Computed values

According to DFT-r2SCAN, Sc4NiRu (space group P4/mmm) (remark: metallic, and in good metals electrons carry most of the heat) has a bulk over shear modulus of 1.89, a longitudinal sound speed of 5.38 km/s, a transverse sound speed of 3.00 km/s, a mean sound speed of 3.34 km/s, a Debye temperature of 368 K and a minimum lattice thermal conductivity of 0.87 W/(m K).

At the DFT-r2SCAN level, Al9Fe3La (space group C2/m, #12) (remark: metallic, and in good metals electrons carry most of the heat) shows a bulk over shear modulus of 1.34, a longitudinal sound speed of 6.83 km/s, a transverse sound speed of 4.18 km/s, a mean sound speed of 4.61 km/s, a Debye temperature of 549 K and a minimum lattice thermal conductivity of 1.4 W/(m K).